Computed values

At the GW (G0W0@r²SCAN) level, Sn substituting for Si in Cu2HgSiS4 [Pmn21] (1 in 4) shows a calculated maximum gap around the Fermi energy of 0.784 eV and a calculated energy of the lowest unoccupied state relative to the highest occupied state of 0.784 eV.